oxygen vacancy with incorporated hydrogen near the interface between amorphous HfO2 and the amorphous Al2O3 beneath it, a-Al2O3 side of interface 1, d = 5.0 Å
functional: DFT-r2SCAN
remark: one site in one model; shallow levels aren't counted; the passivant doesn't stay bonded at the defect; includes a wider rearrangement of the stack; its depth differs with its charge
stable charge state at the VBM of amorphous HfO2: 3 e
thermodynamically stable charge state for EF at the a-HfO2 CBM: -1 e